Computed values

periodic bulk crystal of NiCl2 in R-3m, etch reaction NiCl2(s) + C2H6(g) → NiCl(C2H5)(g) + HCl(g) / HSE06-D3(BJ)//r²SCAN+rVV10 (remark: only r2SCAN+rVV10 has a lab check's verdict; another spin state is close in energy) / overall reaction energy per atom removed: 4.46 eV
InGaZnO4 in the amorphous state, O atom (bonded to 1 In, 1 Ga and 1 Zn; 2.95 Å from the defect) at an O vacancy holding one H (charge +1; as H on metal; the missing O was bonded to 3 In; nearest metals In at 2.0 Å, In at 2.1 Å, In at 2.3 Å, Zn at 3.1 Å and In at 3.1 Å) / r2SCAN (remark: such values missed their lab check; a learned potential made the glass) / quadrupole coupling C_Q of ¹⁷O: 4.48 MHz / field-gradient asymmetry η: 0.19
Ir(111) slab with a p(2×2) array of O adatoms in threefold fcc positions (¼ monolayer), C atom (bonded to H, C and 2 Co, and to Ir of the surface) of intact adsorbed dicobalt hexacarbonyl tert-butylacetylene, θ = 0.98 nm⁻² / RPBE ΔSCF on r²SCAN+rVV10 geometries (remark: its lab check passed, but had no case like this; at best metastable, as a reacted form is lower) / core-level C 1s binding energy (from the Fermi level, calibrated to one measured line): 284.37 eV
Ta(110) with 25% of its top-layer atoms replaced by Sn / r²SCAN+rVV10 (remark: the added element's arrangement is assumed) / d-band centre of top-layer Ta relative to the Fermi level: 1.08 eV
AlH(CH3)2I* + TaI4* → Ta(CH3)I4* + AlH(CH3)I* step on the (110) surface of Al3Ta with Al termination / harmonic transition-state theory on optB88-vdW//rev-vdW-DF2 (remark: the same calculation in rev-vdW-DF2 missed its lab check on barriers; a lower path, on which other bonds change too, may exist; no saddle, as the path falls straight to the products) / log10 of the forward rate constant in s⁻¹ (200 °C, per site at unit coverages): -7.0 / log10 of the forward rate constant in s⁻¹ (300 °C, per site at unit coverages): -3.9 / log10 of the forward rate constant in s⁻¹ (400 °C, per site at unit coverages): -1.7 / log10 of the backward rate constant in s⁻¹ (300 °C, per site at unit coverages): 3.7
dual cation-doped m-Hf0.5Zr0.5O2 (P21/c) with La on 6.25% and Ti on 3.12% of cation sites and charge-compensating vacancies on 1.56% of O sites, fully relaxed, single Zr15Hf14La2TiO63 SQS / PBEsol (remark: not checked against measurements) / energy relative to the polar Pca21 phase: -34.0 meV per formula unit
MeSH adsorbed on Ru(0001), with a full layer of H in fcc hollows, molecular adsorption, coverage 0.99 nm⁻² / r²SCAN+rVV10 (remark: not checked against measurements) / adsorption energy (negative if bound): -0.40 eV
gaseous InH2F / rev-vdW-DF2//r²SCAN+rVV10 (remark: only r2SCAN+rVV10 has a lab check's verdict) / dimerisation energy (per dimer, negative if bound): -1.83 eV
a-SiO2 with an OH site density of 4.1 sites/nm², TaCl5 adsorbed, 1.45 nm² slab cell, gas phase at 10 Pa / transition-state theory on HSE06-D3(BJ)//r²SCAN+rVV10 (remark: not checked against measurements; one patch of a glass that a learned potential made; the slab has a lower form) / log10 of the equilibrium fractional coverage by the intact molecule, ignoring reactions (250 °C): -2.6
amorphous indium gallium oxide with an atomic In:Ga ratio of 3:1, O atom (bonded to 4 In; 3.27 Å from the defect) at an O vacancy holding two H (charge 0; as two H on metals; the missing O was bonded to 3 In; nearest metals In at 1.9 Å, In at 2.1 Å, In at 2.1 Å, In at 3.7 Å and In at 3.7 Å) / r2SCAN (remark: not checked against measurements; a learned potential made the glass; with the core hole its sign may differ) / initial-state O 1s binding-energy shift (relative to its element's mean in the defect-free film): 0.08 eV / initial-state O 1s binding-energy shift (relative to the same atom without the defect): -0.06 eV
tetragonal (P42/nmc) ZrO2 with Ga on 6.25% of the cation sites and compensating vacancies on 1.56% of the O sites, clamped to the polar phase's (111) plane at 0% biaxial strain, in its own lowest orientation, one quasi-random Zr30Ga2O63 cell / LDA (remark: not checked against measurements) / calculated band gap (counting any defect levels): 4.00 eV
CH3NH2(ads) → CH2NH2(ads) + H(ads) on Si-terminated NbSi2(10-12) / rev-vdW-DF2 / C-H distance in the transition state (breaking bond): 1.57 Å / magnitude of the transition state's imaginary frequency (rigid slab): 1081 cm-1 / net Bader charge on the adsorbate in the transition state: -0.52 e / zero-point correction to the forward barrier: -0.19 eV